We ran HSE06 hybrid DFT on InGa₄N₄Sb in Imm2, no. 44 and found that its calculated electronic band gap is 0.00 eV.
We ran r2SCAN meta-GGA on the (100) face of MnPt₇Si₂ in I4/mmm, no. 139 (3.9 Å thin film) (remark: not the ground state) and found that its γ_surf is 1.91 J m⁻².
We ran PBEsol+SOC on a two-dimensional crystal of VSnS₂Se₂ in P2/m, no. 10 (2 layers thick) (remark: doubtful: the cells may differ in a second way, such as a distortion that only some of them made, so their differences needn't come from the stated change) and found that its N(E) within ~0.2 eV of EF is 0.523 states/eV per atom and its highest spin magnetic moment among all atomic sites is 0.852 μ_B.
We ran BEEF-vdW on V substituting for Ti in TiNi4Cu3 in Fmmm (1 in 4) (remark: doubtful: it includes the strain energy of another functional's geometry) and found that its substitution energy is 0.89 eV.
When the neutral copper vacancy (V_Cu) in Sc₂CuAl in P4/mmm, no. 123 (32-atom cell, μi = μi(pure element)) is calculated with DFT (PBEsol), the ΔEf is 1.13 eV.
We ran r2SCAN+SOC on TaW₅Mo₆ in Immm, no. 71 (remark: doubtful: it includes the strain energy of another functional's geometry) and found that its formation enthalpy is -0.05 eV per atom.
We ran DFT-LDA on the (010) face of ScZnSn in Pnma, no. 62 (8.6 Å thin film) and found that its WF is 4.03 eV.
When a (10-10) thin film of TiCr₂ (thickness of about 8 Å, with substitution of the outermost Cr by Mo) is calculated with DFT (PBEsol), the N(E) within ~0.2 eV of EF is 1.024 states/eV per atom.
When Ag substituting for Pd (5-fold site) in Ba2PtPd3Ga4 in C222 (1 in 9) is calculated with DFT (PBEsol), the substitution energy is 0.93 eV.
We ran r2SCAN+SOC on Ca3Ir2Ga in R-3c and found that its N(E) within ~0.4 eV of EF is 0.498 states/eV per atom.
We ran HSEsol on the (001) face of CrCu₈ in I4/mmm, no. 139 (3.6 Å thin film) (remark: doubtful: it includes the strain energy of another functional's geometry) and found that its γ_surf is 1.60 J m⁻².
We ran HSE06 hybrid DFT on the (11-20) face of Ta₄GaGeC₂ in P-6m2, no. 187 (7.9 Å thin film) and found that its calculated electronic band gap is 0.00 eV.
When MgZnHfO₄ in Cm, no. 8 is calculated with DFT (PBEsol), the formation enthalpy is -2.65 eV per atom.
When the neutral aluminum vacancy (V_Al) (next to 8 Al, 2 Cu and 2 Ta) in TaMoCuAl₈ in Cm, no. 8 (33-atom supercell) is calculated with r2SCAN+SOC, the N(E) within ~0.4 eV of EF is 0.298 states/eV per atom.
We ran DFT-LDA on the (101) face of CuAl₂Se₄ in I-42m, no. 121 (9.5 Å thin film) and found that its N(E) within ~0.2 eV of EF is 0.771 states/eV per atom.
When the (110) surface of NbW in P4/nmm (11.2 Å film) is calculated with MS1 (remark: doubtful: it includes the strain energy of another functional's geometry), the γ_surf is 3.64 J m⁻².
When neutral interstitial selenium (Seᵢ) in TaSn₂S₄Se₂ in C2/m, no. 12 (27-atom supercell) is calculated with HISS, the N(E) within ~0.4 eV of EF is 0.163 states/eV per atom.
We ran HSE12s on TiAlTa₂C₄ in P2/m, no. 10 and found that its N(E) within ~0.4 eV of EF is 0.163 states/eV per atom.
We ran MACE-MPA-0 (machine-learned potential) on Ti₃Au₅ in P4/mmm, no. 123 and found that its elastic stiffness c44 is 69.04 GPa and its ν (Hill average) is 0.383.
We ran DFT (PBEsol) on HfZrO in Cmmm, no. 65 and found that its N(E) within ~0.4 eV of EF is 0.508 states/eV per atom and its ΔE_mix vs. P42/mnm Zr₂O and P42/mnm Hf₂O is 0.465 meV/atom.
When Hf₄PdPtNi₂Si₄ in Pm, no. 6 is calculated with HISS, the bulk elastic modulus is 171 GPa.
We ran SevenNet-0 (machine-learned potential) on GaAl₂As₃ in Pmn2₁, no. 31 and found that its V/N is 23.6 Å³ per atom.
We ran HSE06 hybrid DFT on tin-site lead (Pb_Sn) (site 2 of 3) in Sn₃Si₁₃ in Pm, no. 6 (sublattice concentration 1/6) (remark: doubtful: it includes the strain energy of another functional's geometry) and found that its substitution energy is 0.73 eV.
We ran DFT (PBEsol) on TiTa₄W₅ in P4/mmm, no. 123 and found that its lowest zone-centre optic mode frequency (negative when imaginary) is 39.53 cm^-1.
When Mn2Ga2Sn in P-3m1 is calculated with PET-OMat-S (machine-learned potential), the lowest zone-centre optic mode frequency (negative when imaginary) is 74.59 cm^-1.
When As substituting for Te (site 1 of 4) in MgBeCd2Te4 in P1 (1 in 16) is calculated with mBEEF (remark: doubtful: it includes the strain energy of another functional's geometry), the substitution energy is 1.74 eV.
When the (11-20) face of CeAgGe in P6₃mc, no. 186 (6.7 Å thin film) is calculated with PBEsol+SOC, the WF is 3.69 eV.
When a (11-20) thin film of Rb₃HCl₂ (≈9-Å-thick layer, film plane {110} in the underlying cubic frame, outermost Rb exchanged for Tl) is calculated with DFT (PBEsol), the thickness excluding van der Waals radii is 6.694 Å and the distance from a substituted site to the nearest host atom in the film is 2.941 Å.
We ran HSE06 hybrid DFT on the (110) face of Fr₂TlRhF₆ in Fm-3m, no. 225 (9.8 Å thin film) and found that its calculated direct gap Eg,dir is 3.482 eV.
When LaCuIrGe₂ in I-4m2, no. 119 is calculated with HSE06 hybrid DFT, the N(E) within ~0.4 eV of EF is 0.461 states/eV per atom.
We ran r2SCAN+SOC on the (100) face of WRu₃ in I4/mmm, no. 139 (3.8 Å thin film) and found that its γ_surf is 3.20 J m⁻².
When chlorine-site selenium (Se_Cl) (3-fold site) in CsBeCl₃ in C2/m, no. 12 (sublattice concentration 1/18) is calculated with HSE06 hybrid DFT, the a-axis lattice constant is 11.70 Å, the cell parameter along the b axis is 9.014 Å, the lattice parameter c is 5.759 Å, the doped-site bond distance d_avg, averaged over the 2 nearest neighbours is 2.253 Å and the relative variation of the volume per atom is 0.642 %.